At the r2SCAN+rVV10 level, Cs3 Ga1 Te3 (C2/m, No. 12) shows a 5p-projected electron count per Cs site in the occupied bands of 6.0, a centroid of the occupied Cs 5p PDOS (E_VBM = 0) of -8.39 eV, a 4s-projected electron count per Ga site in the occupied bands of 1.1, a centroid of the occupied Ga 4s PDOS (E_VBM = 0) of -6.25 eV, a 4p-projected electron count per Ga site in the occupied bands of 1.9 and a 5s-projected electron count per Te site in the occupied bands of 1.8.